DFT results

zincite (ZnO), missing O atom, global-minimum configuration found for each charge state; HSE06 hybrid DFT (remark: not checked against measurements); (+2/0) charge transition level above the VBM at -1.5% hydrostatic volume change 1.594 eV; (+2/0) charge transition level above the VBM at +1.5% hydrostatic volume change 1.896 eV; CTL (+2/0) referenced to the valence band edge, -2% in-plane biaxial strain on (001) 1.497 eV; CTL (+2/0) referenced to the valence band edge, +2% in-plane biaxial strain on (001) 2.013 eV; defect level E(+2/0) − Ev, uniaxially stressed along [100] to -1% strain 1.697 eV; defect level E(+2/0) − Ev, uniaxially stressed along [100] to +1% strain 1.770 eV
hydroxylated monoclinic HfO2(-111), with 2.3 terminal OH and 2.3 bridging OH per nm², Br atom (in Br3Hf; bonded to Hf, and to Hf of the surface; Br-Hf 2.75 Å, Br-surface Hf 2.88 Å) of the adsorbed product of the step O-H* + HfBr4 → O-HfBr3* + HBr, coverage 0.76 per nm²; r²SCAN on r²SCAN+rVV10 geometries (remark: the product may have lower forms); ground-state Bader charge of Br -0.66 e; net Bader charge of the core-ionized bromine atom, core-hole charge included 0.06 e; extra electrons in the adsorbate's Bader volumes with the core hole relative to the ground state (overestimate of charge transfer) 0.22
SiHCl* dissociation to SiCl* + H* at the (211) surface of rhodium; rev-vdW-DF2 (remark: this method missed its lab check); Ea from the adsorbed reactant 0.10 eV
InGaZnO₄ (P2/m, monoclinic), pair made of an Al atom occupying a Zn lattice site and a missing In atom, Ga and Zn ordered in rows, charge -1, spin 1/2, on the In site with 6 O at a mean 2.19 Å, about Cs symmetry, nucleus: In with 6 O at 2.15 to 2.22 Å, 3.83 Å from the atom with the most spin; PBEsol on HSE06 geometries (remark: the isotropic part lacks core polarization); Fermi contact hyperfine parameter a of ¹¹⁵In -0.79 MHz; axial hyperfine parameter b for indium-115 (with A∥ = a + 2b) 0.30 MHz
bare (110)-oriented molybdenum surface, C atom (in C3H9Si; bonded to 3 H and Si) of the adsorbed product of the step SiHMe3 → SiMe3* + H*, areal coverage of 0.89 per square nanometer; r²SCAN+rVV10 (remark: the product may have lower forms); shortest C–H bond 1.09 angstrom; longest C–H bond length 1.10 angstrom; carbon–silicon bond length 1.89 angstrom; vertical position with respect to the top non-H surface atom prior to adsorption 3.5 angstrom
amorphous indium gallium oxide with an atomic In:Ga ratio of 3:1, O atom (bonded to 3 In; to 3 In and 1 Ga without the defect; 2.56 Å from the defect) at an O vacancy holding one H (charge +1; as H on metal; the missing O was bonded to 4 In; nearest metals In at 2.0 Å, In at 2.4 Å, In at 2.5 Å, In at 2.6 Å and In at 3.2 Å); r2SCAN meta-GGA (remark: not checked against measurements; a learned potential made the glass; without the cell's charged background, about 0.2 eV higher per unit of positive charge; with the core hole its sign may differ); initial-state chemical shift of the O 1s binding energy from its mean in the defect-free film -0.14 eV; change in the atom's initial-state O 1s binding energy on introducing the defect -0.18 eV
KAu₄In₆ (P6̄m2, hexagonal), relaxed using the r2SCAN functional; DFT (PBEsol); areal ballistic conductance for transport normal to the (0001) plane 0.494 ×10¹⁵ S/m²; areal ballistic conductance for transport normal to the (101̄0) plane 0.369 ×10¹⁵ S/m²; areal ballistic conductance for transport normal to the (112̄0) plane 0.373 ×10¹⁵ S/m²; areal ballistic conductance for transport normal to the (101̄1) plane 0.477 ×10¹⁵ S/m²
adsorbed H₂ on Ir(111) with preadsorbed CO at 5.8 per nm², surface cell area 1.03 nm²; rev-vdW-DF2; total net Bader charge summed over the adsorbate atoms -0.01 e; ΔΦ_ads -0.04 eV; maximum harmonic vibrational wavenumber of the adsorbate 4243 cm⁻¹